Calculated properties

Within PET-OMAD-S (machine-learned potential), orthorhombic AsP (Cmc21) (remark: doubtful: it includes the strain energy of another functional's geometry) is found to have a ΔE_mix vs. Cmce P and Cmce As of 43.31 meV atom⁻¹.